Calculations on a shorted capacitor of polar (Pca21) Hf0.5Zr0.5O2 (001) between W(110) electrodes (8 cation planes thick, ordered alloy, bcc W strained to fit the film, abrupt single-domain model, polarization counted from cubic fluorite, with Nb in place of the metal of the electrode's first plane at its top interface, polarized away from the top interface, at the interface that the polarization points toward) with r2SCAN+rVV10 (remark: not checked against measurements) yield a surface density of contacts between the film's O and the electrode's W of 8.8 per nm², a shortest O(film)–W(electrode) distance of 2.03 Å, a mean separation of film O and electrode W atoms in contact across the interface of 2.10 Å, a surface density of contacts between the film's Zr and the electrode's W of 15.1 per nm², a shortest Zr(film)–W(electrode) distance of 2.80 Å and a mean separation of film Zr and electrode W atoms in contact across the interface of 3.25 Å.